Computed values

| Crystal | Case | Method | Remark | Fermi-contact term A_iso for In-115, atom of highest spin density, q = 0 [MHz] |
|---|---|---|---|---|
| interstitial H close to the interface of HfO2 on the In-terminated (001) surface of InAs | 7.1 Å into the InAs from interface 2, the lower cation-terminated (001) face of InAs against HfO2, bonded to 1 As at charge +1, bonded to 1 In at charge -1 | HSE | one site in one model; this method missed its lab check | 3353.9 |